Simulation summary

formula	symmetry	method	result
TlAlW2O8	#164	r2SCAN	W 5d electron count per atom (filled states) 3.2; mean energy of the filled tungsten 5d states measured from the valence band edge -3.60 eV; O 2p electron count per atom (filled states) 4.8; mean energy of the filled oxygen 2p states measured from the valence band edge -2.10 eV
Cs2PbIBrCl2	#107	r²SCAN+rVV10	Cs 5p electron count per atom (filled states) 6.0; mean energy of the filled cesium 5p states measured from the valence band edge -7.63 eV; Pb 6s electron count per atom (filled states) 1.9; mean energy of the filled lead 6s states measured from the valence band edge -6.59 eV; Pb 6p electron count per atom (filled states) 1.4; I 5p electron count per atom (filled states) 5.6
La2RhCu3	#25	r2SCAN	Cu 3d electron count per atom (filled states) 9.7; DOS-weighted average of E − EF over occupied Cu 3d states -3.16 eV
TaSbO4	Pnna	r2SCAN	Ta 5d electron count per atom (filled states) 2.3; mean energy of the filled tantalum 5d states measured from the valence band edge -4.06 eV; Sb 5s electron count per atom (filled states) 1.6; mean energy of the filled antimony 5s states measured from the valence band edge -5.87 eV; Sb 5p electron count per atom (filled states) 1.4; mean energy of the filled antimony 5p states measured from the valence band edge -3.70 eV
LaY2Ga6	P6/mmm	r2SCAN	Ga 4s electron count per atom (filled states) 1.0; DOS-weighted average of E − EF over occupied Ga 4s states -7.07 eV; Ga 4p electron count per atom (filled states) 2.3; DOS-weighted average of E − EF over occupied Ga 4p states -2.73 eV
benzene I (C6H6)	-	r²SCAN+rVV10	C 2p electron count per atom (filled states) 3.2; mean energy of the filled carbon 2p states measured from the valence band edge -4.22 eV; H 1s electron count per atom (filled states) 0.7; mean energy of the filled hydrogen 1s states measured from the valence band edge -4.97 eV
LaMn4B4	#13	r2SCAN	B 2p electron count per atom (filled states) 2.7; DOS-weighted average of E − EF over occupied B 2p states -3.67 eV
GaHfSbO6	#102	r2SCAN	Ga 4s electron count per atom (filled states) 0.5; mean energy of the filled gallium 4s states measured from the valence band edge -6.14 eV; Ga 4p electron count per atom (filled states) 0.7; mean energy of the filled gallium 4p states measured from the valence band edge -4.04 eV; Hf 5d electron count per atom (filled states) 1.6; mean energy of the filled hafnium 5d states measured from the valence band edge -3.53 eV
Ba2MgAsP	#36	r²SCAN+rVV10	Ba 5p electron count per atom (filled states) 6.0; mean energy of the filled barium 5p states measured from the valence band edge -12.93 eV; As 4s electron count per atom (filled states) 1.8; mean energy of the filled arsenic 4s states measured from the valence band edge -9.25 eV; As 4p electron count per atom (filled states) 5.0; mean energy of the filled arsenic 4p states measured from the valence band edge -1.22 eV
Ba4GeI3	#13	r²SCAN+rVV10	I 5p electron count per atom (filled states) 5.7; DOS-weighted average of E − EF over occupied I 5p states -5.47 eV
Ta2CTe2	#164	r²SCAN+rVV10	Te 5p electron count per atom (filled states) 4.2; DOS-weighted average of E − EF over occupied Te 5p states -3.47 eV
LiCaUF8	#82	r²SCAN+U	U 6d electron count per atom (filled states) 1.3; mean energy of the filled uranium 6d states measured from the valence band edge -4.65 eV; U 5f electron count per atom (filled states) 2.2; mean energy of the filled uranium 5f states measured from the valence band edge -2.26 eV; F 2p electron count per atom (filled states) 5.5; mean energy of the filled fluorine 2p states measured from the valence band edge -3.32 eV
La2NiTiS5	#36	r2SCAN	La 5d electron count per atom (filled states) 1.8; La 4f electron count per atom (filled states) 0.2; DOS-weighted average of E − EF over occupied La 4f states -2.64 eV; Ni 3d electron count per atom (filled states) 8.8; DOS-weighted average of E − EF over occupied Ni 3d states -1.70 eV; Ti 3d electron count per atom (filled states) 2.7
Fe3Co	#129	r2SCAN	Fe 3d electron count per atom (filled states) 6.8; DOS-weighted average of E − EF over occupied Fe 3d states -2.50 eV; Co 3d electron count per atom (filled states) 7.7; DOS-weighted average of E − EF over occupied Co 3d states -3.01 eV
Mn3Co4Ge	#139	r2SCAN	Mn 3d electron count per atom (filled states) 5.8; DOS-weighted average of E − EF over occupied Mn 3d states -2.16 eV; Co 3d electron count per atom (filled states) 7.9; DOS-weighted average of E − EF over occupied Co 3d states -1.83 eV; Ge 4s electron count per atom (filled states) 1.4; DOS-weighted average of E − EF over occupied Ge 4s states -9.77 eV
Sr2PdInO6	#14	r2SCAN	O 2p electron count per atom (filled states) 5.0; DOS-weighted average of E − EF over occupied O 2p states -1.90 eV
FeHP2O7	#14	r²SCAN+U	Fe 3d electron count per atom (filled states) 5.6; mean energy of the filled iron 3d states measured from the valence band edge -5.64 eV; H 1s electron count per atom (filled states) 0.3; mean energy of the filled hydrogen 1s states measured from the valence band edge -7.33 eV; P 3p electron count per atom (filled states) 1.1; mean energy of the filled phosphorus 3p states measured from the valence band edge -5.43 eV
CaPdAgZn	#160	r2SCAN	Pd 4d electron count per atom (filled states) 9.7; DOS-weighted average of E − EF over occupied Pd 4d states -2.91 eV; Ag 4d electron count per atom (filled states) 9.9; DOS-weighted average of E − EF over occupied Ag 4d states -5.25 eV; Zn 3d electron count per atom (filled states) 10; DOS-weighted average of E − EF over occupied Zn 3d states -7.40 eV
LaCu2Zn	#194	r2SCAN	Zn 3d electron count per atom (filled states) 10; DOS-weighted average of E − EF over occupied Zn 3d states -7.40 eV
MgAl2Cl8	C2/c	r²SCAN+rVV10	Al 3p electron count per atom (filled states) 1.5; Cl 3p electron count per atom (filled states) 5.5; mean energy of the filled chlorine 3p states measured from the valence band edge -1.56 eV
La2CdO4	#12	r2SCAN	La 5d electron count per atom (filled states) 1.2; mean energy of the filled lanthanum 5d states measured from the valence band edge -1.90 eV; La 4f electron count per atom (filled states) 0.2; mean energy of the filled lanthanum 4f states measured from the valence band edge -0.99 eV; Cd 4d electron count per atom (filled states) 9.9; mean energy of the filled cadmium 4d states measured from the valence band edge -6.90 eV
RhPtSb4	#14	r2SCAN	Sb 5p electron count per atom (filled states) 3.2; DOS-weighted average of E − EF over occupied Sb 5p states -2.96 eV
VNiPt	#47	r2SCAN	V 3d electron count per atom (filled states) 3.9; DOS-weighted average of E − EF over occupied V 3d states -2.18 eV; Ni 3d electron count per atom (filled states) 8.8; DOS-weighted average of E − EF over occupied Ni 3d states -1.93 eV; Pt 5d electron count per atom (filled states) 8.9; DOS-weighted average of E − EF over occupied Pt 5d states -4.27 eV
YNi2Tl	#51	r2SCAN	Y 4d electron count per atom (filled states) 2.2; DOS-weighted average of E − EF over occupied Y 4d states -2.51 eV; Ni 3d electron count per atom (filled states) 8.9; DOS-weighted average of E − EF over occupied Ni 3d states -1.81 eV; Tl 6s electron count per atom (filled states) 1.3; DOS-weighted average of E − EF over occupied Tl 6s states -7.30 eV